hexagonal FeGa₂Zr₆ (P6̄2m)
functional: r2SCAN
ρ: 6.88 g/cm3
decomposition energy (negative if stable): 40 meV/atom
cohesive energy: 5.29 eV per atom
N(E_F): 0.94 per eV per atom

monoclinic Rb₂S₄Te (C2)
functional: r2SCAN+rVV10
ρ: 3.05 g/cm3
decomposition energy (negative if stable): 106 meV/atom
cohesive energy: 3.00 eV per atom